Task: estimate the r2SCAN+rVV10 result for tellurium(VI) oxide (Im-3, #204).
Answer: ρ 6.11 g/cm³, decomposition energy (negative if stable) 49 meV/atom and cohesive energy of the solid 3.72 eV per atom
Measurements on TeO3 (R-3c) find a density of 5.08 g/cm³ (288 to 298 K).

Q: What does r2SCAN give for B33 NiHf (Cmcm, #63)?
A: The ρ is 12.32 g/cm³, the decomposition energy (negative if stable) is -75 meV/atom, the cohesive energy of the solid is 6.01 eV per atom and the total DOS at the Fermi energy is 0.56 per eV per atom.